DFT results

According to GGA-PBE, cubic Ag1 Mg2 Zn1 (Fm3̄m) has an elastic constant C44 of 47.00 GPa and a Poisson's ratio (Hill average) of 0.322.
At the PET-OMAD-S+D3(BJ) (machine-learned potential) level, Ga5AlP2As4 (R3) shows an elastic constant C44 of 32.31 GPa.
At the MACE-MPA-0 (machine-learned potential) level, rhombohedral Ga2 O6 Zn3 (R3m) shows an elastic constant C44 of 48.66 GPa, a Poisson's ratio (Hill average) of 0.360, a longitudinal speed of sound in a polycrystal of 6.152 km/s, a transverse speed of sound in a polycrystal of 2.878 km/s and an elastic Debye temperature of 426.1 K.
At the GGA-PBE level, cubic zirconium nitride (Fm3̄m) (on the lattice of TiN) shows an elastic constant C44 of 127.1 GPa.
At the SevenNet-l3i5 (machine-learned potential) level, tetragonal Al1 C1 N2 Nb2 (I4mm) shows an elastic constant C44 of 99.05 GPa, a Poisson's ratio (Hill average) of 0.318, a longitudinal speed of sound in a polycrystal of 7.968 km/s, a transverse speed of sound in a polycrystal of 4.118 km/s and an elastic Debye temperature of 627.0 K.
At the SevenNet-l3i5 (machine-learned potential) level, NbSeF2 (P4/mmm) shows an elastic constant C44 of 22.27 GPa, a Poisson's ratio (Hill average) of 0.320, a longitudinal speed of sound in a polycrystal of 6.101 km/s, a transverse speed of sound in a polycrystal of 3.138 km/s and an elastic Debye temperature of 376.2 K.
At the PET-MAD-S 1.6 (machine-learned potential) level, tetragonal In1 N1 Sr1 (P4₂/mmc) (on the lattice of LiSrN) shows an elastic constant C44 of 68.04 GPa, a Poisson's ratio (Hill average) of 0.279, a longitudinal speed of sound in a polycrystal of 5.888 km/s, a transverse speed of sound in a polycrystal of 3.260 km/s and an elastic Debye temperature of 412.4 K.
At the PET-OMat-S+D3(BJ) (machine-learned potential) level, In4SeS3 (P3m1) shows an elastic constant C44 of 9.65 GPa and a Poisson's ratio (Hill average) of 0.282.
According to GGA-PBE, cubic Li3 Sc1 Sr1 Te4 (P4̄3m) has an elastic constant C44 of 5.61 GPa, a Poisson's ratio (Hill average) of 0.391, a longitudinal speed of sound in a polycrystal of 3.252 km/s, a transverse speed of sound in a polycrystal of 1.374 km/s and an elastic Debye temperature of 142.1 K.
According to rigid-ion Morse (force field), tetragonal O8 Si2 Sn1 Zr1 (I4̄m2) has an elastic constant C44 of 82.05 GPa, a Poisson's ratio (Hill average) of 0.310, a longitudinal speed of sound in a polycrystal of 8.594 km/s, a transverse speed of sound in a polycrystal of 4.506 km/s and an elastic Debye temperature of 677.8 K.
At the r²SCAN level, trigonal Bi1 Cs1 H6 Mg1 (P3m1) (remark: doubtful: the cell is unstable against strain in DFT) shows an elastic constant C44 of 4.21 GPa, a Poisson's ratio (Hill average) of 0.345, a longitudinal speed of sound in a polycrystal of 1.938 km/s, a transverse speed of sound in a polycrystal of 0.943 km/s and an elastic Debye temperature of 116.3 K.
At the MACE-MPA-0 (machine-learned potential) level, YPbPS (P4/mmm) shows an elastic constant C44 of 23.41 GPa.